We ran SOGGA11 on CrGa2O8Te (Cmmm) and found that its magnetic moment per atom is 0.17 Bohr magnetons per atom.

We ran HSE on ordered Cd0.25Mg0.5Zn0.25S (P3m1) (P3m1 ordering, 10% unlike pairs) and found that its volume is 22.7 Å^3/atom.

When Hf2KLaO6 (Amm2) is calculated with PET-OMat-S (machine-learned potential), the wavenumber of the lowest-lying optical phonon at the Brillouin zone centre (negative if imaginary) is -26.16 1/cm.

We ran HSE on Br6GaSc (Fm-3m) (same cell size and shape as YGaBr6) and found that its computed band gap is 1.22 eV.

When Ag12AuIn3 (P4/mmm) is calculated with SevenNet-l3i5 (machine-learned potential), the wavenumber of the lowest-lying optical phonon at the Brillouin zone centre (negative if imaginary) is 21.51 1/cm.

We ran r²SCAN on SeSn3Te2 (I4/mmm) (external pressure of 3 GPa) and found that its volume is 29.0 Å^3/atom.

We ran HSE on O9Sr3Y4 (R3) and found that its computed smallest direct gap is 5.226 eV.

When ordered BeSe0.5S0.5 (P-4m2) is calculated with GGA-PBEsol, the electron effective mass m* is 0.33 m_0.